Q: What does rVV10 give for the (110) surface of CaC4O4 (I41/amd) (4.9 Å film)?
A: The ionization potential is 6.8 eV.

Task: estimate the r2SCAN+rVV10 result for the (110) surface of Cl6HgK2Mn (P-1, #2) (thickness t = 14.4 Å) (remark: not the ground state).
Answer: net moment 0.5 μB per atom

Task: estimate the r²SCAN result for a neutral missing In atom (VIn) (site 4 of 5) in AlAs6In5 (P3m1, #156) (supercell of 36 atoms).
Answer: theoretical gap between filled and empty levels 0.000 eV

Q: What does HSE06+D3(BJ) give for an isolated sheet of Bi2S3Sb2Te3 (Pm, #6) (thickness of 2 layers)?
A: The electron affinity is 4.5 eV.